Q: What does LAK on r²SCAN geometries give for In2O3 (Ia-3) with Si on 1.56% of the In sites (4.8×10²⁰ cm⁻³) (periodic array of neutral dopants, site beside 6 O, at the undoped r2SCAN lattice, site symmetry -3, no spin-orbit coupling) (remark: not checked against measurements; another form is close in energy, and other methods may prefer it)?
A: The folding-corrected band slope dE/dk at the Fermi surface relative to the undoped band's is 1, the band-unfolding weight on the Fermi surface is 98 %, the Si-projected weight of the band at E_F is 0.5 % and the projection of the pristine host band onto the atom the dopant replaces, at the Fermi surface is 1.0 %.

Q: What does LAK on r²SCAN geometries give for an In atom (neighbours O at 2.07, 2.08, 2.10, 2.20 and 2.26 Å; nearest metal Zn at 2.91 Å; 4.96 Å from the defect) at an O vacancy holding one H (charge 0; as H on metal; the missing O was bonded to 1 In and 3 Zn; nearest metals Zn at 1.9 Å, Zn at 2.1 Å, Zn at 2.3 Å, In at 2.5 Å and Ga at 3.7 Å) in melt-quenched amorphous InGaZnO₄ (quench rate 270 K/ps) (remark: a learned potential made the glass; the structure isn't a minimum in HSE06; this form is never the stable one in HSE06)?
A: The atomic s spin population ρ_s in the PAW sphere is 0.003 electrons, the α minus β p-electron population in the atom's PAW sphere is 0.006 electrons and the local d spin magnetization in the PAW sphere is 0.002 electrons.